Computed values

crystal; space group; theory; computed smallest valence-to-conduction band gap at the same k-point [eV]
CsS; P-6m2; DD-RSH-CAM; 4.222
GeGa2O4; Ama2; HSE12; 5.111